rutile TiO2 with 2 Al for Ti and 1 O vacancy in 8 formula units (lowest arrangement found, (110) film clamped to the lattice of SnO2, space group P1, the ideal rutile cell's axes a ≤ b) was studied in DFT-LDA (remark: the same calculation in PBEsol on the r2SCAN+rVV10 structure missed its lab check), where its electronic dielectric constant along a equals 5.20, its clamped-ion permittivity along the b axis equals 5.46 and its ε_∞ along c equals 5.88.
Ruddlesden-Popper-type Sr2TiO4 ((001) film at -0.5% biaxial strain, space group I4/mmm, the ideal Ruddlesden-Popper cell's axes a ≤ b) was studied in GGA-PBEsol (remark: the same calculation in PBEsol on the r2SCAN+rVV10 structure missed its lab check), where its electronic dielectric constant along a equals 5.15, its clamped-ion permittivity along the b axis equals 5.15 and its ε_∞ along c equals 4.82.
rutile TiO2 with 2 Al for Ti and 1 O vacancy in 16 formula units (lowest arrangement found, (101) film strained 50% of the way to the lattice of SnO2, space group P1, the ideal rutile cell's axes) was studied in GGA-PBEsol (remark: the same calculation in PBEsol on the r2SCAN+rVV10 structure missed its lab check; the rutile cell can't hold a distortion that may lower it; for one orientation of the dopants), where its electronic dielectric constant along a equals 5.89, its clamped-ion permittivity along the b axis equals 5.89 and its ε_∞ along c equals 7.30.
Within PBEsol on r2SCAN+rVV10 geometries, rutile-phase TiO2 ((001) film clamped to the lattice of MoO2, space group I-4, the ideal rutile cell's axes a ≤ b) (remark: this method missed its lab check) is found to have an electronic dielectric constant along a of 5.85, a clamped-ion permittivity along the b axis of 5.85 and an ε_∞ along c of 7.91.
a perovskite cell of 4 SrTiO3 units with co-substitution of 1 Ti by Ta and 1 O by N (lowest arrangement found, stress-free, space group P4, pseudocubic axes a ≤ b ≤ c) was studied in GGA-PBEsol (remark: the same calculation in PBEsol on the r2SCAN+rVV10 structure missed its lab check), where its electronic dielectric constant along a equals 6.16, its clamped-ion permittivity along the b axis equals 6.16 and its ε_∞ along c equals 6.73.
Within GGA-PBEsol, anatase TiO2 ((112) film at +1% biaxial strain, space group C2/c, the ideal anatase cell's axes a ≤ b) (remark: the same calculation in PBEsol on the r2SCAN+rVV10 structure missed its lab check) is found to have an electronic dielectric constant along a of 6.86, a clamped-ion permittivity along the b axis of 6.86 and an ε_∞ along c of 6.30.
Within GGA-PBEsol, a superlattice of alternating rutile TiO2 and ZrO2 layers in the (110) orientation (1 and 3 cation planes in turn, stress-free, space group Pm, the ideal rutile cell's axes a ≤ b) (remark: the same calculation in PBEsol on the r2SCAN+rVV10 structure missed its lab check) is found to have an electronic dielectric constant along a of 5.21, a clamped-ion permittivity along the b axis of 5.21 and an ε_∞ along c of 5.75.
anatase-phase TiO2 with 1 La substituted for Ti and 1 H inserted interstitially in a cell of 16 formula units (lowest arrangement found, stress-free, space group Pm, the ideal anatase cell's axes a ≤ b) was studied in DFT-LDA (remark: the same calculation in PBEsol on the r2SCAN+rVV10 structure missed its lab check), where its electronic dielectric constant along a equals 6.55, its clamped-ion permittivity along the b axis equals 6.37 and its ε_∞ along c equals 5.91.
a (001) SrO/BaO superlattice in the rock-salt structure (2 and 1 cation planes in turn, stress-free, space group I4/mmm, pseudocubic axes a ≤ b) was studied in GGA-PBEsol (remark: the same calculation in PBEsol on the r2SCAN+rVV10 structure missed its lab check), where its electronic dielectric constant along a equals 4.02, its clamped-ion permittivity along the b axis equals 4.02 and its ε_∞ along c equals 4.01.
rutile TiO2 ((111) film clamped to the lattice of IrO2, space group C2/m, the ideal rutile cell's axes a ≤ b) was studied in PBEsol on r2SCAN+rVV10 geometries (remark: this method missed its lab check; its symmetry isn't settled), where its electronic dielectric constant along a equals 7.21, its clamped-ion permittivity along the b axis equals 7.21 and its ε_∞ along c equals 8.54.
anatase TiO2 with 1 Be for Ti and 1 O vacancy in 8 formula units (lowest arrangement found, stress-free, space group P1, the ideal anatase cell's axes a ≤ b) was studied in PBEsol on r2SCAN+rVV10 geometries (remark: this method missed its lab check), where its electronic dielectric constant along a equals 5.88, its clamped-ion permittivity along the b axis equals 5.30 and its ε_∞ along c equals 5.47.
Within PBEsol on r2SCAN+rVV10 geometries, perovskite SrTiO3 with 1 Ba for Sr in 4 formula units ((110) film at -2% biaxial strain, space group Pmm2, pseudocubic axes a ≤ b) (remark: this method missed its lab check; for one orientation of the dopants; its symmetry isn't settled) is found to have an electronic dielectric constant along a of 6.13, a clamped-ion permittivity along the b axis of 6.13 and an ε_∞ along c of 6.36.
a rutile cell of 16 TiO2 formula units with 1 Ti replaced with Sr and 1 O atom removed (lowest arrangement found, stress-free, space group Cm, the ideal rutile cell's axes a ≤ b) was studied in GGA-PBEsol (remark: the same calculation in PBEsol on the r2SCAN+rVV10 structure missed its lab check; the rutile cell is partly reconstructed; the rutile cell can't hold a distortion that may lower it), where its electronic dielectric constant along a equals 6.39, its clamped-ion permittivity along the b axis equals 6.39 and its ε_∞ along c equals 7.62.
perovskite-structured SrSnO3 (stress-free, space group Pnma, pseudocubic axes a ≤ b ≤ c) was studied in GGA-PBEsol (remark: the same calculation in PBEsol on the r2SCAN+rVV10 structure missed its lab check), where its electronic dielectric constant along a equals 4.48, its clamped-ion permittivity along the b axis equals 4.51 and its ε_∞ along c equals 4.51.
Within GGA-PBEsol, rutile TiO2 with 1 Zr for Ti in 8 formula units ((110) film clamped to the lattice of SnO2, space group P1, the ideal rutile cell's axes a ≤ b) (remark: the same calculation in PBEsol on the r2SCAN+rVV10 structure missed its lab check; functionals give different space groups; for one orientation of the dopants) is found to have an electronic dielectric constant along a of 6.34, a clamped-ion permittivity along the b axis of 6.34 and an ε_∞ along c of 7.06.
Within PBEsol on r2SCAN+rVV10 geometries, perovskite SrTiO3 with 2 La substituting for Sr and 1 Sr vacancy per 4 formula units (lowest arrangement found, stress-free, space group Amm2, pseudocubic axes a ≤ b ≤ c) (remark: this method missed its lab check) is found to have an electronic dielectric constant along a of 6.41, a clamped-ion permittivity along the b axis of 6.39 and an ε_∞ along c of 6.32.
Within DFT-LDA, perovskite SrTiO3 with 2 Al for Ti and 1 O vacancy in 4 formula units (lowest arrangement found, stress-free, space group P4/mmm, pseudocubic axes a ≤ b ≤ c) (remark: the same calculation in PBEsol on the r2SCAN+rVV10 structure missed its lab check) is found to have an electronic dielectric constant along a of 4.74, a clamped-ion permittivity along the b axis of 4.74 and an ε_∞ along c of 5.02.
perovskite-structured BaTiO3 ((111) film at -2% biaxial strain, space group R3m, pseudocubic axes a ≤ b ≤ c) was studied in GGA-PBEsol (remark: the same calculation in PBEsol on the r2SCAN+rVV10 structure missed its lab check), where its electronic dielectric constant along a equals 6.23, its clamped-ion permittivity along the b axis equals 6.23 and its ε_∞ along c equals 6.25.
a rutile cell of 24 TiO2 formula units with 2 Ti replaced with Ga and 1 O atom removed (lowest arrangement found, stress-free, space group Amm2, the ideal rutile cell's axes a ≤ b) was studied in GGA-PBEsol (remark: the same calculation in PBEsol on the r2SCAN+rVV10 structure missed its lab check; its symmetry isn't settled), where its electronic dielectric constant along a equals 6.78, its clamped-ion permittivity along the b axis equals 6.78 and its ε_∞ along c equals 8.17.
Within PBEsol on r2SCAN+rVV10 geometries, anatase TiO2 with 1 Ta for Ti and 1 N for O in 16 formula units (lowest arrangement found, stress-free, space group Pm, the ideal anatase cell's axes a ≤ b) (remark: this method missed its lab check) is found to have an electronic dielectric constant along a of 6.80, a clamped-ion permittivity along the b axis of 7.07 and an ε_∞ along c of 6.32.
perovskite-structured LaLuO3 ((001) film at -1% biaxial strain, space group P21/m, pseudocubic axes a ≤ b) was studied in PBEsol on r2SCAN+rVV10 geometries (remark: this method missed its lab check), where its electronic dielectric constant along a equals 4.72, its clamped-ion permittivity along the b axis equals 4.52 and its ε_∞ along c equals 4.74.
a superlattice of alternating rutile TiO2 and SiO2 layers in the (110) orientation (2 and 1 cation planes in turn, stress-free, space group Cmmm, the ideal rutile cell's axes a ≤ b) was studied in DFT-LDA (remark: the same calculation in PBEsol on the r2SCAN+rVV10 structure missed its lab check; functionals give different space groups), where its electronic dielectric constant along a equals 6.01, its clamped-ion permittivity along the b axis equals 6.01 and its ε_∞ along c equals 7.32.
Within PBEsol on r2SCAN+rVV10 geometries, perovskite-structured NdInO3 (stress-free, space group Pnma, pseudocubic axes a ≤ b ≤ c) (remark: this method missed its lab check) is found to have an electronic dielectric constant along a of 4.71, a clamped-ion permittivity along the b axis of 4.93 and an ε_∞ along c of 4.93.
Within PBEsol on r2SCAN+rVV10 geometries, perovskite-structured NaTaO3 ((001) film at 0% biaxial strain, space group Pnma, pseudocubic axes a ≤ b) (remark: this method missed its lab check) is found to have an electronic dielectric constant along a of 5.28, a clamped-ion permittivity along the b axis of 5.27 and an ε_∞ along c of 5.27.